Computed values

formula  case  theory  remark  result
a-GaZnO (Ga:Zn = 5:1)  Ga atom (bonded to 5 O at 1.87 to 1.98 Å), defect-free, melt-quenched sample 7  r2SCAN with semicore states  such values missed their lab check; a learned potential made the glass  ⁷¹Ga quadrupolar coupling constant C_Q 15.1 MHz
am-Ga2O3  Ga atom (bonded to 4 O; 3.08 Å from the defect) at interstitial H (charge -1; as H on metal; nearest metals Ga at 1.6 Å, Ga at 2.0 Å, Ga at 3.1 Å, Ga at 3.6 Å and Ga at 3.6 Å)  HSE06 on r2SCAN geometries  such values missed their lab check; a learned potential made the glass; usually not the lowest form at this charge  ⁷¹Ga quadrupolar coupling constant C_Q -21.5 MHz
amorphous Ga-Zn oxide (Ga:Zn = 2:1)  Ga atom (bonded to 4 O; 3.07 Å from the defect) at interstitial H (charge -1; as a hydroxyl; nearest metals Ga at 2.5 Å, Ga at 2.7 Å, Ga at 3.1 Å, Ga at 3.3 Å and Ga at 3.3 Å)  HSE06 on r2SCAN geometries  such values missed their lab check; a learned potential made the glass; metals trap two of the electrons; includes a lasting rearrangement of the glass  ⁷¹Ga quadrupolar coupling constant C_Q 15.9 MHz
a-InGaO (In:Ga = 1:2)  Ga atom (bonded to 4 O; 3.89 Å from the defect) at interstitial H (charge -1; as a hydroxyl; nearest metals Ga at 2.4 Å, Ga at 2.4 Å, Ga at 2.5 Å, In at 2.6 Å and Ga at 3.1 Å)  LAK on r2SCAN geometries  such values missed their lab check; a learned potential made the glass; metals trap two of the electrons, and in HSE06 such forms are almost never as stable as charge +1; includes a lasting rearrangement of the glass  ⁷¹Ga quadrupolar coupling constant C_Q -10.9 MHz
In-Ga-Zn oxide (amorphous, 1:1:2 metal atomic ratio)  Ga atom (bonded to 4 O; 2.80 Å from the defect) at interstitial H (charge +1; as a hydroxyl; nearest metals Zn at 2.3 Å, Zn at 2.4 Å, Ga at 2.8 Å, Zn at 3.1 Å and Ga at 3.2 Å)  LAK on r2SCAN geometries  such values missed their lab check; a learned potential made the glass; the sign means little, as η is near 1  ⁷¹Ga quadrupolar coupling constant C_Q 11.5 MHz
amorphous In-Ga-Zn oxide (In:Ga:Zn = 3:2:1)  Ga atom (bonded to 4 O; 3.90 Å from the defect) at interstitial H (charge -1; as a hydroxyl; nearest metals Ga at 2.6 Å, Ga at 2.6 Å, In at 2.6 Å, Ga at 2.6 Å and In at 2.7 Å)  HSE06 on r2SCAN geometries  such values missed their lab check; a learned potential made the glass; it may ionize in a larger cell; metals trap two of the electrons, and in HSE06 such forms are almost never as stable as charge +1  ⁷¹Ga quadrupolar coupling constant C_Q -18.1 MHz
amorphous In-Ga oxide (In:Ga = 1:1)  Ga atom (bonded to 5 O; 2.35 Å from the defect) at interstitial H (charge -1; as a hydroxyl; nearest metals Ga at 2.3 Å, Ga at 2.5 Å, In at 2.6 Å, Ga at 2.6 Å and In at 2.9 Å)  HSE06 on r2SCAN geometries  such values missed their lab check; a learned potential made the glass; metals trap two of the electrons, and in HSE06 such forms are almost never as stable as charge +1; includes a lasting rearrangement of the glass  ⁷¹Ga quadrupolar coupling constant C_Q 10.0 MHz
amorphous In-Ga-Zn oxide (In:Ga:Zn = 1:4:1)  Ga atom (bonded to 6 O; 3.77 Å from the defect) at interstitial H (charge +1; as a hydroxyl; nearest metals Ga at 2.5 Å, Ga at 2.6 Å, Ga at 2.6 Å, Ga at 3.1 Å and Ga at 3.2 Å)  LAK on r2SCAN geometries  such values missed their lab check; a learned potential made the glass  ⁷¹Ga quadrupolar coupling constant C_Q 21.1 MHz
In-Ga-Zn oxide (amorphous, 2:3:1 metal atomic ratio)  Ga atom (bonded to 4 O at 1.83 to 1.86 Å) (the higher in coupling of 2 such), defect-free, melt-quenched sample 5  LAK on r2SCAN geometries  such values missed their lab check; a learned potential made the glass  ⁷¹Ga quadrupolar coupling constant C_Q -9.0 MHz
a-InGaO (In:Ga = 2:1)  Ga atom (bonded to 4 O; to 5 O without the defect; 2.71 Å from the defect) at an O vacancy (charge 0; the missing O was bonded to 1 In and 2 Ga; nearest metals In at 1.8 Å, Ga at 1.8 Å, Ga at 2.7 Å, Ga at 3.0 Å and In at 3.6 Å)  DFT (r2SCAN)  such values missed their lab check; a learned potential made the glass; the structure isn't a minimum in HSE06; it may ionize in a larger cell  ⁷¹Ga quadrupolar coupling constant C_Q -30.9 MHz; quadrupolar asymmetry 0.81
In-Ga-Zn oxide (amorphous, 1:3:2 metal atomic ratio)  Ga atom (bonded to 5 O; 3.92 Å from the defect) at an O vacancy with one H 3.6 Å away (charge -1; as H on metal; the missing O was bonded to 1 Ga and 3 Zn; the metals nearest to the vacant site are Zn at 1.2 Å, Ga at 1.6 Å, Zn at 2.4 Å, Ga at 3.0 Å and Ga at 3.5 Å)  LAK on r2SCAN geometries  such values missed their lab check; a learned potential made the glass; metals trap two of the electrons, and in HSE06 such forms are almost never as stable as charge +1  ⁷¹Ga quadrupolar coupling constant C_Q -11.8 MHz
a-GaZnO (Ga:Zn = 1:1)  Ga atom (bonded to 4 O at 1.84 to 1.92 Å), defect-free, melt-quenched sample 3  LAK on r2SCAN geometries  such values missed their lab check; a learned potential made the glass  ⁷¹Ga quadrupolar coupling constant C_Q 13.2 MHz
amorphous Ga-Zn oxide (Ga:Zn = 1:2)  Ga atom (bonded to 4 O; 3.24 Å from the defect) at interstitial H (charge -1; as H on metal; nearest metals Zn at 1.6 Å, Zn at 2.0 Å, Zn at 2.4 Å, Ga at 2.5 Å and Ga at 2.9 Å)  HSE06 on r2SCAN geometries  such values missed their lab check; a learned potential made the glass; usually not the lowest form at this charge; includes a lasting rearrangement of the glass; the sign means little, as η is near 1  ⁷¹Ga quadrupolar coupling constant C_Q 13.5 MHz
In-Ga-Zn oxide (amorphous, 1:3:6 metal atomic ratio)  Ga atom (bonded to 4 O; 2.66 Å from the defect) at an O vacancy (charge 0; the missing O was bonded to 2 Ga and 2 Zn; nearest metals Ga at 1.5 Å, Zn at 1.6 Å, Zn at 2.3 Å, Ga at 2.7 Å and Ga at 3.5 Å)  LAK on r2SCAN geometries  such values missed their lab check; a learned potential made the glass  ⁷¹Ga quadrupolar coupling constant C_Q -33.0 MHz
a-InGaO (In:Ga = 1:5)  Ga atom (bonded to 4 O; 3.94 Å from the defect) at interstitial H (charge +1; as a hydroxyl; nearest metals Ga at 2.3 Å, In at 2.6 Å, Ga at 2.7 Å, In at 2.9 Å and In at 2.9 Å)  HSE06 on r2SCAN geometries  such values missed their lab check; a learned potential made the glass; the sign means little, as η is near 1  ⁷¹Ga quadrupolar coupling constant C_Q -16.9 MHz
In-Ga-Zn oxide (amorphous, 1:1:4 metal atomic ratio)  Ga atom (with a share of the trapped electrons; neighbours O at 1.86, 1.88 and 2.05 Å; nearest metal Zn at 2.41 Å; 2.38 Å from the defect) at an O vacancy holding one H (charge -1; as H on metal; the missing O was bonded to 2 Ga and 2 Zn; nearest metals Zn at 1.3 Å, Ga at 1.9 Å, Ga at 2.4 Å, Zn at 2.5 Å and Zn at 2.9 Å)  HSE06 on r2SCAN geometries  such values missed their lab check; a learned potential made the glass; metals trap two of the electrons, and in HSE06 such forms are almost never as stable as charge +1  ⁷¹Ga quadrupolar coupling constant C_Q -31.0 MHz; quadrupolar asymmetry 0.70
am-InGaZnO4  Ga atom (bonded to 4 O; 3.86 Å from the defect) at an O vacancy (charge +2; the missing O was bonded to 1 In and 2 Zn; nearest metals Zn at 2.0 Å, In at 2.2 Å, Zn at 2.4 Å, Ga at 2.7 Å and Ga at 2.7 Å)  HSE06 on r2SCAN geometries  such values missed their lab check; a learned potential made the glass  ⁷¹Ga quadrupolar coupling constant C_Q 11.1 MHz
a-InGaO (In:Ga = 3:1)  Ga atom (bonded to 4 O at 1.78 to 1.93 Å), defect-free, melt-quenched sample 6  LAK on r2SCAN geometries  such values missed their lab check; a learned potential made the glass; the sign means little, as η is near 1  ⁷¹Ga quadrupolar coupling constant C_Q 20.8 MHz
In-Ga-Zn oxide (amorphous, 1:2:1 metal atomic ratio)  Ga atom (bonded to 4 O at 1.81 to 1.89 Å), defect-free, melt-quenched sample 7  r2SCAN with semicore states  such values missed their lab check; a learned potential made the glass  ⁷¹Ga quadrupolar coupling constant C_Q 22.1 MHz